DFT results

Q: What does r2SCAN+rVV10 give for the reaction Si-CH3 + HBr → Si-Br + CH4 of one molecule with one Si-CH3 bond in low-k organosilicate glass (SiCOH) with a 1:3 CH3:Si ratio (Si30C10O55H30 supercell) (product configuration for a single 1.84 Å bond chosen for a low saddle-point energy, initial neighbours 3 O and 1 C for the attacked Si, 3 H and 1 Si for the leaving C, angles to the bond at the latter 111°, 111° and 111°) (remark: the glass is a bond-switching model)?
A: The distance between the attacked Si and the Br of the molecule is 2.20 Å.